DFT results

Formula  Case  Theory  Remark  Estimated residual outward kinetic energy of Ge after escape, for a recoil energy of 8.459 eV [eV]
adsorbate-free Si0.5Ge0.5(100) with p(2×2) dimer buckling  recoil ejection of Ge from the surface, Ge atom 0.05 Å below the topmost atom, with 3 Ge-Si bonds to the surface, recoil along the outward surface normal, 1.22 nm² cell, 0 K  r²SCAN molecular dynamics  not checked against measurements  0.64